Calculated properties

When a 2D slab of W2MoSeS5 is calculated with GGA-PBEsol (remark: doubtful: the cell and its end members may not have kept one structure), the energy of mixing from Mo3SeS5 and W3SeS5 as such sheets is -1.979 meV/atom.